GdGaGe2O7 in P21/c by r²SCAN → 11 component of the elastic stiffness tensor in Voigt notation 180 GPa, 12 component of the elastic stiffness tensor in Voigt notation 83.4 GPa, 13 component of the elastic stiffness tensor in Voigt notation 98.1 GPa, 22 component of the elastic stiffness tensor in Voigt notation 299 GPa, 23 component of the elastic stiffness tensor in Voigt notation 115 GPa, 33 component of the elastic stiffness tensor in Voigt notation 239 GPa
ScCoAl₂ in Cmcm, #63 by r²SCAN → 44 component of the elastic stiffness tensor in Voigt notation 71.9 GPa, 55 component of the elastic stiffness tensor in Voigt notation 111 GPa, 66 component of the elastic stiffness tensor in Voigt notation 49.6 GPa